First-principles data

Task: estimate the RPBE//rev-vdW-DF2 result for CH3CH2I(ads) → C2H5(ads) + I(ads) on chd-precovered (1.9 nm⁻²) Ru(0001) (1.59 nm² cell, chd: 1,3-cyclohexadiene) (remark: any barrier to entering the layer is left out; further bonds break past the saddle).
Answer: energy of the transition state relative to the gas-phase reactant 0.17 eV

Q: What does DFT (r2SCAN) give for Cl_C in 3C-SiC (q = +2, 1 unpaired spin)?
A: The displacement of Cl from the lattice site is 0.00 Å.

Q: What does DFT-PBEsol give for the band of the C-H stretch of CH3 bonded to N (the higher in wavenumber of 2 such; 2 modes per cell) at the reacting site after the step SiMe3* → SiMe2* + Me* (earlier: SiMe3(NMe2) dissociates at its bond to NMe2) on pristine Ir(111) (1.0 nm² surface cell) (remark: the product may have lower forms)?
A: The mean length of the stretching bonds is 1.107 Å.

Q: What does r²SCAN + transition-state theory give for hydrogen interstitial (H_i) in a-In-Hf-Zn-O with In:Hf:Zn = 3:1:2 (simulation cell of 145 atoms, sample ID 3) (remark: a learned potential made the glass; the activation energy is too high, to judge by measurements on In-Ga-Zn oxides)?
A: The log10 of the defect's diffusivity in cm²/s (at 100 °C, Fermi level at the conduction band minimum, with trapping at charge -1) is -17.9, the log10 of the defect's diffusivity in cm²/s (at 200 °C, Fermi level at the conduction band minimum, with trapping at charge -1) is -14.5, the log10 of the defect's diffusivity in cm²/s (at 300 °C, Fermi level at the conduction band minimum, with trapping at charge -1) is -12.3 and the log10 of the defect's diffusivity in cm²/s (at 400 °C, Fermi level at the conduction band minimum, with trapping at charge -1) is -10.8.

Q: What does DFT (r2SCAN) give for an O atom (bonded to 3 In and 1 Zn; 3.00 Å from the defect) at interstitial H (charge -1; as H on metal; nearest metals Zn at 1.7 Å, Zn at 1.7 Å, Zn at 2.1 Å, Zn at 2.6 Å and In at 3.1 Å) in amorphous In-Zn oxide (In:Zn = 1:5) (remark: such values missed their lab check; a learned potential made the glass; usually not the lowest form at this charge; the sign means little, as η is near 1)?
A: The quadrupole coupling C_Q of ¹⁷O is -1.78 MHz and the field-gradient asymmetry η is 0.99.

Q: What does r²SCAN+rVV10 on rescaled r²SCAN geometries give for C_i in tetragonal Al3Ru2 (space group I4/mmm) (most favorable position, C surrounded by 2 Al and 4 Ru atoms, supplied by CH4 decomposition with H2 evolution) (remark: not checked against measurements)?
A: The solution energy (without zero-point energy) is 2.98 eV and the solution energy (with zero-point energy from r2SCAN) is 2.43 eV.

Task: estimate the DFT (r2SCAN) result for a Si dangling bond (backed by three Si, a model of the Pb1 centre) with Al in place of the Si near the interface of Si4O5N2 on (001) silicon (d_int = 1.1 Å (in Si, from interface #2)) (remark: one site in one model; not checked against measurements).
Answer: passivation reaction energy (negative if exothermic) exchanging atoms with fcc Al and Si (Fermi level at mid-gap of Si) -0.05 eV

Task: estimate the HSE06-D3(BJ)//r²SCAN+rVV10 result for the etch step (*O)2SiF2 + HF(g) → (*O)SiF3 + *OH (HF breaking the Si-O back bond; once the site has reacted with 1 HF) on α-quartz SiO2(10-10) at 7.6 vicinal silanol groups/nm² (cell area 1.31 nm²) (remark: not checked against measurements).
Answer: adsorption energy before reaction (negative if bound) -0.70 eV, reaction energy (from the separated reactants to the product) -0.22 eV and reaction energy (from the separated reactants to the product, at the best site found) -0.48 eV

Task: estimate the DFT (r2SCAN) result for an O vacancy with added H and OH near the interface of SiO2 on Si0.75Ge0.25(001) strained to Si (z = 0.3 Å into Si0.75Ge0.25, with z = 0 at interface 1) (remark: one site in one model; shallow levels aren't counted; a lower structure may be missing).
Answer: stable charge across the gap of Si0.75Ge0.25 0.00 e

Q: What does r²SCAN with HSE06 band edges give for Ag_i in tetragonal AlInP2 (space group P-4m2) (remark: a lower state may be missing; less sure for a partly filled d or f shell)?
A: The transition level above valence band (+1/-1) is 2.14 eV and the transition level below conduction band (+1/-1) is 0.12 eV.

Q: What does r²SCAN-D4/SMD//B3LYP-D4 give for the breaking of the Si-N bond by OH⁻(aq) in SiN_x modeled as the cluster Si(OH)3-NHSiF3 (extra explicit waters: 3, etchant: 1 M, mechanism: associative) (remark: this method missed its lab check; the change with temperature is unreliable; ωB97M-V's Si-N barriers are far below those from measured etch rates)?
A: The log10 of the Eyring rate per bond in s⁻¹ (80 °C, 1 mol/L of etchant) is 3.4.

Q: What does rev-vdW-DF2 give for the band of the antisymmetric N-H stretch of weakly hydrogen-bonded NH2 bonded to Hf and Si (the lower in wavenumber of 2 such; one mode per cell) at the reacting site after the step N-H* + N-Hf(NH2)3* → (N)2Hf(NH2)2* + NH3 (earlier: HfCl4 binds at N-H and loses Cl as HCl, then NH3 replaces the grafted group's Cl with NH2, releasing HCl (three times)) on NH2/NH-terminated β-Si3N4(0001) (6.0 NH2 nm⁻², 6.0 NH nm⁻²) (1.5 nm² surface cell) (remark: the product may have lower forms)?
A: The mean length of the stretching bonds is 1.029 Å.

Task: estimate the DFT (r2SCAN) result for a nearest-neighbor Bi_Si–Pt_Si pair in diamond cubic Si (most favourable atomic arrangement for each defect charge) (remark: the spin is unsure).
Answer: relaxation volume (charge 0) 14.5 Å³, slope of the formation energy with tensile biaxial strain in the (001) plane (charge 0, minimum over orientations) -196 meV/%, slope of the formation energy with tensile biaxial strain in the (001) plane (charge 0, maximum over orientations) -47 meV/%, slope of the formation energy with tensile strain under uniaxial stress along [110] (charge 0, minimum over orientations) -152 meV/% and slope of the formation energy with tensile strain under uniaxial stress along [110] (charge 0, maximum over orientations) 9 meV/%

Q: What does DFT (r2SCAN) give for vacancy-mediated rhenium diffusion in tetragonal Al3Ti (space group I4/mmm) (starting from an Re_Al–V_Al pair, whose minimum-energy arrangement puts Re on the Ti sublattice) (remark: not checked against measurements; activation energies built on it missed their lab check)?
A: The migration barrier (within the (001) plane) is 1.79 eV, the upper bound on the migration barrier (in all three dimensions) is 2.29 eV and the top of the highest hop in which the guest moves (above the lowest guest-vacancy pair) is 1.79 eV.

Q: What does ωB97M-V/SMD//B3LYP-D4 give for bond-breaking attack by aqueous OH⁻, with N(CH3)4⁺ present, on the Si–C bond of the low-k SiOCH model cluster Si(OSiH3)2(OH)–CH3 (associative route in 1 M pre-associated etchant with 3 extra explicit solvent waters) (remark: this method missed its lab check; B3LYP-D4 and ωB97M-V disagree, so the saddle may be misplaced)?
A: The Gibbs energy barrier at 25 °C (largest rise from the reactants or any minimum reached first) is 139.1 kJ/mol and the log10 of the Eyring rate per bond in s⁻¹ (25 °C, 1 mol/L of preassociated etchant) is -11.6.

Task: estimate the DFT (r2SCAN) result for a Ga atom (bonded to 4 O; 3.68 Å from the defect) at interstitial H (charge +1; as a hydroxyl; nearest metals Zn at 2.4 Å, Zn at 2.6 Å, Zn at 3.1 Å, Ga at 3.1 Å and Zn at 3.1 Å) in amorphous Ga-Zn mixed oxide with a molar Ga-to-Zn ratio of 1:5 (remark: not checked against measurements; a learned potential made the glass; without the cell's charged background, about 0.2 eV higher per unit of positive charge; with the core hole its sign may differ).
Answer: initial-state Ga 1s binding-energy shift (relative to its element's mean in the defect-free film) -0.22 eV and initial-state Ga 1s binding-energy shift (relative to the same atom without the defect) 0.00 eV